Simulation summary

HSE06 predicts that Ru_i in amorphous HfSiO4 (remark: this method failed its lab check; a learned potential made the glass) has a σ of ε(+3/+2) − E_VBM over sites of 0.40 eV, a σ of ε(+2/+1) − E_VBM over sites of 0.51 eV and a σ of ε(+1/0) − E_VBM over sites of 0.32 eV.